DFT results

RPBE ΔSCF on r2SCAN+rVV10 geometries run on pristine CoSi2(111) terminated by a complete Si–Co–Si triple layer, I atom (bonded to Ti, and to Si of the surface) of intact adsorbed TiI4, adsorption density 0.91 nm⁻² (remark: its lab check passed, but had no case like this; partly dissociated, with a bond stretched by over 18%; at best metastable, as a reacted form is lower) finished: core-level I 3d5/2 binding energy (from the Fermi level, calibrated to one measured line) = 619.45 eV
PBEsol ΔSCF on r2SCAN+rVV10 geometries run on bare cubic TaN(100), distorted, I atom (bonded to Si, and to Ta of the surface; one of 2 alike) of intact adsorbed SiH2I2, coverage 0.65 per nm² (remark: its lab check passed, but had no case like this; the thin slab distorts; the surface is metastable, as it has a lower form; the slab is probably too thin, so it may be 0.4 eV off; at best metastable, as a reacted form is lower) finished: core-level I 3d5/2 binding energy (from the Fermi level, calibrated to one measured line) = 620.32 eV